Computed values

Crystal  Symmetry  System  Theory  Remark  Result
cubic rubidium cadmium nickel fluoride Rb$_{2}$CdNiF$_{6}$  Fm-3m, #225  -  PBEsol+U+SOC  not the ground state  calculated bandgap 3.80 eV
tetragonal magnesium palladium telluride MgPd$_{7}$Te$_{2}$  I4/mmm, #139  -  r2SCAN  -  electronic DOS in a window of about ±0.4 eV centered on the Fermi energy 0.440 states/eV per atom
cubic MgScCu$_{2}$ intermetallic  Fm-3m, #225  (110) surface, 6.7-Å-thick slab  r2SCAN+D3(BJ)  -  electronic DOS in a window of about ±0.2 eV centered on the Fermi energy 0.624 states/eV per atom
AlSiP3  Pnma  (100) surface, 11.7 Å film  HSEsol  doubtful: the cells may differ in a second way, such as a distortion that only some of them made, so their differences needn't come from the stated change  calculated direct band gap 1.017 eV
monoclinic Ga$_{3}$Al$_{4}$P$_{3}$Sb$_{4}$  Cm, #8  neutral point defect Va$_{\mathrm{Sb}}$ (site 1 of 4), 42-atom supercell, elemental reference states  r2SCAN  doubtful: it includes the strain energy of another functional's geometry  formation energy E$_{f}$ 3.26 eV
monoclinic hafnium titanium vanadium selenide Hf$_{2}$Ti$_{2}$VSe$_{10}$  C2/m, #12  sheet, 2-layer slab  HSEsol  doubtful: this k-mesh is coarse for a metal  electron work function 6.02 eV
orthorhombic barium titanium tin oxide Ba$_{2}$TiSnO$_{6}$  Amm2, #38  point defect Sr$_{\mathrm{Ba}}$, 1 out of 6  HSE06  doubtful: it includes the strain energy of another functional's geometry  substitution energy 0.02 eV
2H-WTe$_{2}$  -  sheet, 4-layer slab  PBE0@PBE  -  ionization potential 5.15 eV
tetragonal ZrIn$_{2}$Al intermetallic  I4/mmm, #139  (100) surface, 4.1-Å-thick slab  LDA  -  electron work function 3.82 eV
rhombohedral BaBiO$_{3}$  -  -  LDA  -  calculated HOMO-LUMO energy gap ΔE$_{HL}$ 0.162 eV
VNi3  Pmmn  (001) surface, 8.7 Å film  SOGGA  -  electronic DOS in a window of about ±0.2 eV centered on the Fermi energy 0.954 states/eV per atom
trigonal Zr$_{12}$ON$_{3}$  P312, #149  -  vdW-DF3-opt1  -  electronic DOS in a window of about ±0.4 eV centered on the Fermi energy 0.806 states/eV per atom; formation energy referenced to the P-31c phases of Zr$_{3}$O and Zr$_{3}$N 0.801 meV atom⁻¹
PtNb2Se6  C2/m  neutral O interstitial, 27-atom cell  HSE06+D3(BJ)  -  electronic DOS in a window of about ±0.4 eV centered on the Fermi energy 0.142 states/eV per atom
orthorhombic Ti$_{2}$Co$_{7}$ intermetallic  Fmmm, #69  -  PBEsol  -  atomic volume 11.4 Å^3/atom
tetragonal scandium manganese germanide ScMnGe  P4/nmm, #129  -  LDA  -  magnetic moment per atom 0.74 μ_B/atom
Ir3Co  I4/mmm  (100) surface, 3.7 Å film  r2SCAN  -  magnetic moment per atom 0.87 μ_B/atom
cubic cesium potassium iridium fluoride Cs$_{2}$KIrF$_{6}$  Fm-3m, #225  point defect Pb$_{\mathrm{Ir}}$, 1 out of 4  r2SCAN  -  total spin moment m$_{s}$ of the cell 1 μB; largest local spin magnetic moment μ$_{spin}$ 0.328 μB
monoclinic Ba$_{2}$Ca$_{3}$Ag$_{2}$ intermetallic  C2/m, #12  -  PBEsol  -  calculated bandgap 0.00 eV
MgCdIn4O8  R3m  neutral Mg interstitial, 28-atom cell, from the pure elements  HSE06  doubtful: it includes the strain energy of another functional's geometry  formation energy E$_{f}$ 0.86 eV
tetragonal zirconium tin oxide ZrSnO$_{4}$  I4$_{1}$md, #109  -  PBEsol  -  atomic volume 12.5 Å^3/atom
hexagonal Ni$_{3}$Co intermetallic  P6$_{3}$/mmc, #194  -  r2SCAN  -  compression modulus 221 GPa
tetragonal calcium iridium platinum silicide CaIrPtSi$_{2}$  P4/nmm, #129  (100) surface, 4.1-Å-thick slab  r2SCAN  -  electronic DOS in a window of about ±0.2 eV centered on the Fermi energy 0.272 states/eV per atom
monoclinic Hg$_{2}$ZnS$_{2}$Se  Cm, #8  -  HSE06  -  length of lattice vector a 13.66 Å; b-axis length 12.34 Å; lattice parameter c 11.77 Å
HfTiNbSn  P4mm  (110) surface, 12.3 Å film  PBEsol  -  electron work function 4.47 eV
CdHg4Se4Te  I-4m2  (100) surface, 8.8 Å film  vdW-DF-cx  -  E$_{vac}$ − E$_{CBM}$ 4.74 eV
monoclinic CaGe$_{3}$S$_{4}$  Pm, #6  point defect Al$_{\mathrm{Ge}}$ (site 1 of 3), 8.33% Al doping  RS-DDH  doubtful  total spin moment m$_{s}$ of the cell 0.000 μB; largest local spin magnetic moment μ$_{spin}$ 0.000 μB
tetragonal Cu$_{3}$SbSe$_{4}$  I-42m, #121  point defect Li$_{\mathrm{Cu}}$ (site 1 of 2), 1 out of 12  HSE06  doubtful: it includes the strain energy of another functional's geometry  substitution energy -1.63 eV
tetragonal In$_{2}$SbSe  P4/mmm, #123  point defect Pb$_{\mathrm{In}}$ (next to 2 Sb and 4 Se), 1 out of 16  r2SCAN+SOC  -  electronic DOS in a window of about ±0.4 eV centered on the Fermi energy 0.305 states/eV per atom
FeIr2  C2/m  (100) surface, 9.3 Å film  HSE06  not the ground state; doubtful  electron work function 4.76 eV
Ba2AuSb  -  (110) film, about 12 Å thick (on the ordered crystal's own axes), with As for the outermost Sb  HSE06  -  E$_{vac}$ − E$_{CBM}$ 2.20 eV
rhombohedral Co$_{2}$Pd$_{2}$Ni$_{3}$ intermetallic  R3m, #160  (11-20) surface, 5.1-Å-thick slab  PBEsol  doubtful  electronic DOS in a window of about ±0.2 eV centered on the Fermi energy 1.480 states/eV per atom
Sr3AsSb  Pmmn  -  r2SCAN  -  length of lattice vector a 4.771 Å; b-axis length 7.666 Å; lattice parameter c 9.774 Å